* LaO2Rb (R-3m): derived from r2SCAN, and from the RPA on the lowest face (on RPBE's orbitals, with r2SCAN's relaxation) Griffith toughness by the RPA 0.325 MPa √m
* rhombohedral BFO: r2SCAN+rVV10 formation energy -1.54 eV/atom
* MgO4Zn3 (Pmc2_1), (010) face: r2SCAN (remark: on (010), next to O and Zn) energy of H2's fragments side by side in r2SCAN -0.41 eV
* double perovskite FeMn2O6Re: r2SCAN+U shear modulus 61 GPa, Young's modulus 162 GPa